An O atom (bonded to 1 In, 1 Ga and 1 Zn; 3.82 Å from the defect) at an O vacancy holding two H (charge 0; as two H on metals; the missing O was bonded to 4 In; nearest metals In at 2.1 Å, In at 2.3 Å, In at 2.3 Å, In at 2.5 Å and Zn at 3.5 Å) in amorphous InGaZnO4 of low density (5.53 g/cm³) was studied in r2SCAN meta-GGA (remark: such values missed their lab check; a learned potential made the glass; the structure isn't a minimum in HSE06), where its oxygen-17 quadrupolar coupling C_Q equals 5.47 MHz and its asymmetry parameter of the nuclear quadrupole interaction equals 0.50. a single interstitial Rh atom in a-HfO2 (in charge state +3, EF = (E_VBM + E_CBM)/2, averaged over the most favourable site per cell) was studied in r2SCAN+rVV10 on r2SCAN geometries (remark: not checked against measurements; a learned potential made the glass; the glass settled further in some cells), where its solution energy with respect to elemental bulk Rh equals 3.26 eV and its E_sol (ref. free Rh atom) equals -2.53 eV. Within optB86b-vdW, a 5-layer stack of WSe2 in AbA BcB CaC BcB CaC stacking (sites lettered from the bottom, anions in capitals) (remark: not checked against measurements) is found to have a change in average atomic-site electrostatic potential from layer 1 to layer 2 (numbered from the bottom up) of -41.1 mV, a change in average atomic-site electrostatic potential from layer 2 to layer 3 (numbered from the bottom up) of -49.1 mV, a change in average atomic-site electrostatic potential from layer 3 to layer 4 (numbered from the bottom up) of 47.5 mV and a change in average atomic-site electrostatic potential from layer 4 to layer 5 (numbered from the bottom up) of -57.2 mV. a Si vacancy near the interface of SiO2 on Si(001) under 1.5% biaxial compression (7.7 Å into Si from interface 1, 4-fold Si-coordinated site) was studied in TASK (remark: one site in one model; one charge is only metastable; the same calculation in HSE06 missed its lab check), where its ε(+2/+1) − E_VBM, Si equals -0.53 eV and its ε(+1/0) − E_VBM, Si equals -0.27 eV. the gas-phase reaction Mo(CO)5 + HOSiH2OSiH2OH → MoH(OSiH2OSiH2OH)(CO)5 (second reactant: a molecular model of a pair of neighbouring silanols; surface modeled: silica) was studied in PBE0-D3(BJ)//ωB97X-D3(BJ) (remark: not checked against measurements; a proton relay through the neighboring OH wasn't searched, and can be far lower), where its enthalpy barrier at 298 K with respect to the free reactants on the singlet potential energy surface equals 74.0 kJ/mol. gaseous Al(iBu)2 (name: diisobutylaluminium) was studied in ωB97M-V//ωB97X-D3(BJ), where its contribution of aluminum 3p atomic orbitals to the molecular orbital that loses an electron on vertical ionization equals 44 %, its contribution of aluminum 3s atomic orbitals to the molecular orbital that loses an electron on vertical ionization equals 24 %, its contribution of carbon 2p atomic orbitals to the molecular orbital that loses an electron on vertical ionization equals 17 %, its contribution of hydrogen 1s atomic orbitals to the molecular orbital that loses an electron on vertical ionization equals 4 %, its hole-orbital weight outside the occupied free-atom shells (vertical ionization) equals 6 % and its r.m.s. radius of the orbital that loses an electron on vertical ionisation equals 2.0 angstrom. an adlayer of Me-amd on Si-terminated CoSi2(111) (1.12 nm² cell, Me-amd: N,N'-dimethylacetamidinate) was studied in rev-vdW-DF2 (remark: not checked against measurements), where its average formation energy per adsorbate at a coverage of 0.9 nm⁻², relative to gas-phase CH4, NH3 and H2 equals 3.01 eV, its average formation energy per adsorbate at a coverage of 1.8 nm⁻², relative to gas-phase CH4, NH3 and H2 equals 3.15 eV, its average formation energy per adsorbate at a coverage of 2.7 nm⁻², relative to gas-phase CH4, NH3 and H2 equals 3.29 eV and its average formation energy per adsorbate at a coverage of 3.6 nm⁻², relative to gas-phase CH4, NH3 and H2 equals 3.61 eV. an N-Ga3 dangling bond near the polar Al0.25Ga0.75N/SiO2 interfaces (in Al0.25Ga0.75N at a distance of 1.1 Å from its N-face (000-1) interface with SiO2 (no. 2), Fermi level at the top of the Al0.25Ga0.75N valence band, taking molecular H2 as the reference) was studied in r2SCAN meta-GGA (remark: one site in one model; the defect moves or rebonds away from this site; not converged with the cell's size; not checked against measurements), where its defect formation energy from the H-passivated site, charge state +1 equals 2.86 eV. the gas-phase reaction GeMe3(NHEt) → GeHMe3 + HN=CHMe was studied in ωB97M-V//PBE0-D3(BJ) (remark: not checked against measurements), where its heat of reaction at 298 K (ΔH, negative if exothermic) equals 97.4 kJ/mol, its G(products) − G(reactants) at 298 K and 1 bar equals 51 kJ/mol, its G(products) − G(reactants) at 500 K and 1 bar equals 18 kJ/mol and its G(products) − G(reactants) at 700 K and 1 bar equals -15 kJ/mol. The reaction O-H* + Hf(NMe2)4 → O-Hf(NMe2)3* + HNMe2 (first ligand exchange) on hydroxylated wurtzite ZnO(0001), with 5.6 bridging OH per nm² (1.08 nm² cell) was studied in transition-state theory on HSE06-D3(BJ)//r2SCAN+rVV10 (remark: r2SCAN+rVV10 missed its lab check on barriers; the polar slab has an unscreened field), where its log10(k/s⁻¹) from the adsorbed state at 100 °C equals 11.1, its log10(k/s⁻¹) from the adsorbed state at 200 °C equals 11.4, its log10(k/s⁻¹) from the adsorbed state at 300 °C equals 11.6 and its log10(k/s⁻¹) from the adsorbed state at 400 °C equals 11.8. a SrTiO3-based perovskite alloy with 6 La on the Sr sublattice and 6 Al on the Ti sublattice per 8 formula units (one quasi-random cell, stress-free, space group Ama2, pseudocubic axes a ≤ b ≤ c, single domain at 0 K and fixed strain) was studied in r2SCAN+rVV10 with PBEsol's Born charges and ε∞ (remark: this method missed its lab check; omits the quantum motion that keeps real SrTiO3 non-polar), where its Tr(ε_static)/3 equals 30.4, its static relative permittivity along the a axis equals 34.4, its b-axis static k value equals 28.5 and its zero-frequency relative permittivity for E ∥ c equals 28.5. Within PBE0-D3(BJ)//ωB97X-D3(BJ), the gas-phase dissociative electron attachment e⁻ + GaF2I → GaFI⁻ + F (remark: not checked against measurements) is found to have a thermochemical threshold Eth(0 K) of 1.92 eV. Within B3LYP-D4/C-PCM with no outer waters, the [Co(C6H4N3)(H2O)5]⁺ cation in water (octahedral, quartet, ligand bound by 1 ring N; ligand, in any protonation state: benzotriazole) is found to have a maximum harmonic vibrational wavenumber of 3827 cm⁻¹. the reactant complex of the gas-phase abstraction Pt(MeCp)(CH3)3 + NH2 → Pt(cyclo[C(CH2)CHCHCHCH])(CH3)3 + NH3 (calculated as a doublet) was studied in PBE0-D3(BJ)//ωB97X-D3(BJ) (remark: not checked against measurements), where its H(298 K) − ΣH(free reactants, 298 K) equals -11.1 kJ/mol. the gas-phase dissociation MoO2Cl(NEtMe) → MoOCl(NEtMe) + O was studied in B2GP-PLYP-D3(BJ)//ωB97X-D3(BJ) (remark: not checked against measurements; a ground state's spin is unsure), where its 0 K bond dissociation energy equals 6.87 eV. Within ωB97M-V//r2SCAN+rVV10, the reaction H2(g) + Cl* → H* + HCl(g) (exchange with a surface group; the two bonds swap partners) at a surface Si atom on Cl-covered Si0.75Ge0.25(001)-2×1, strained to the lattice of Si (−1.0%) (2.36 nm² cell) (remark: not checked against measurements; one random arrangement of the alloy) is found to have an activation barrier relative to the adsorbed state of 2.10 eV, a transition state energy with respect to the isolated reactants of 2.06 eV and a reverse barrier from the adsorbed products of 1.51 eV. Within r2SCAN meta-GGA, substitutional Cl on the O site in amorphous Ga-Zn-O (Ga:Zn = 1:1) (charge -1, as a chloride ion, with two electrons trapped near it, with Cl bonded to Ga at 2.29 Å, Zn at 2.38 Å, Ga at 2.69 Å) (remark: a learned potential made the glass) is found to have a wavenumber of the highest harmonic normal mode of the defect in a frozen host of 288 cm⁻¹ and a net atomic charge of that Cl from Bader analysis of -0.63 e. Within r2SCAN ΔSCF on r2SCAN+rVV10 geometries, a surface Hf atom (bonded to 6 O, and to Xe of the adsorbate; 1.9 Å below the adsorbate-free surface's top heavy atom) beside reacted XeF2 (split into Xe (on Hf) and 2 × F (on Hf)) on hydroxylated m-HfO2(-111) slab with 2.3 singly coordinated and 2.3 bridge-bonded OH groups per nm² of surface (at a coverage of 0.76/nm²) (remark: its lab check passed, but had no case like this; its calibration, in a metal, may not carry over; other products may be lower; less sure for a transition metal in a compound) is found to have a Hf 4f7/2 BE (vs. E_vac of the adsorbate-free surface, one-point calibration to experiment) of 21.39 eV. the gas-phase reaction PMe2(SH) → PMe2 + SH was studied in a collision-limit estimate on CCSD(T)//PBE0-D3(BJ) (remark: not checked against measurements), where its log10 of the upper limit to the high-pressure-limit rate constant (s⁻¹) at 200 °C equals -13.8, its log10 of the upper limit to the high-pressure-limit rate constant (s⁻¹) at 300 °C equals -8.3 and its log10 of the upper limit to the high-pressure-limit rate constant (s⁻¹) at 400 °C equals -4.5. Within ωB97M-V//ωB97X-D3(BJ), the gas-phase dissociation Pt(PMe3)⁻ → Pt⁻ + PMe3 (remark: not checked against measurements; includes a large, rough spin-orbit shift; more diffuse functions might bind the anion more) is found to have a dissociation energy D_0 of 1.27 eV. Rh(C2H4)2* → Rh(C2H4)* + C2H4* on Si-terminated RhSi(011) (MnP-type, b < a < c) was studied in rev-vdW-DF2 (remark: this method puts whole depositions too far uphill), where its reaction energy with each species adsorbed separately equals 0.05 eV. Within HSE06 hybrid DFT, N on O's site in amorphous In-Ga oxide (In:Ga = 1:2) (at an O site originally bonded to Ga at 1.93 Å, Ga at 1.95 Å, Ga at 1.97 Å, In at 2.15 Å) (remark: a learned potential made the glass; not checked against measurements, and a related check on crystals missed; one site in one model; may include the glass's own relaxation; includes a lasting rearrangement of the glass) is found to have an E(1+/1−) - E_VBM of 2.21 eV. a single interstitial Nb atom in a-Ru50Ta50 (starting positions at the largest voids, after relaxation, mean over sites) was studied in PBEsol on r2SCAN geometries (remark: not checked against measurements; a learned potential made the glass; other atoms move most in some hops), where its dissolution energy at the saddle point of the lowest-barrier hop, relative to bulk Nb equals 2.12 eV. Within RPBE//rev-vdW-DF2, MoF3* on Mo(110) (remark: the same calculation in rev-vdW-DF2 missed its lab check; some starts fell apart, so it may be short-lived) is found to have an energy of adsorption (negative = exothermic) of -3.05 eV and a formation energy relative to Mo(s), HF(g) and H2(g) of -2.10 eV.